Simulation summary

NaIBr2 (space group R-3m)
functional: hybrid DFT (HSE06)
theoretical electronic band gap: 2.19 eV

monoclinic TiCrNaS4 (space group No. 8), at 5 GPa
functional: TPSSh
theoretical electronic band gap: 0.84 eV